DFT results

Task: estimate the GGA-PBEsol result for Bi4 Cu3 La3 [I-43d].
Answer: calculated lowest direct bandgap 0.364 eV

Q: What does HSE06 hybrid DFT give for Ba1 O12 Sc2 Te4 [P-1]?
A: The calculated lowest direct bandgap is 4.956 eV.

Task: estimate the GLLB-SC result for CsAlS2 [C2/c] (-2.25% uniaxial strain along [010]).
Answer: calculated lowest direct bandgap 6.600 eV

Q: What does HSE06 hybrid DFT give for tungsten ditelluride [P-6m2] (-1.5% (0001) biaxial strain)?
A: The calculated lowest direct bandgap is 1.593 eV.